First-principles data

interfacial N-site O in the In0.25Ga0.75N/GaN(0001) heterostructure, 2.85×10¹⁴ per cm² / r2SCAN meta-GGA / segregation energy (from the interior of GaN) -0.49 eV / segregation energy (from the interior of In0.25Ga0.75N) 0.01 eV / partition energy (inside In0.25Ga0.75N less inside GaN) -0.50 eV
Sb impurity on the Si site at the interface between C54-phase TiSi2(010) and Si(001), 1.35×10¹⁴ per cm² / HSE06 hybrid DFT (remark: the contact is strongly strained; the reference site may not be converged; an idealized interface; the same calculation in r2SCAN failed its lab check) / segregation energy (from the interior of Si) -1.08 eV / segregation energy (from the interior of C54-TiSi2) -0.54 eV / partition energy (inside C54-TiSi2 less inside Si) -0.54 eV